First-principles data

* NiTl₂AsF₆ in P1̄: r2SCAN+U shifted to the HSE06 gap refractive index n at 49° from [100] (λ = 589 nm) 1.93, refractive index at 589 nm for light polarized at 25° to b 2.01, n (λ = 589 nm, E at 40° to c) 2.30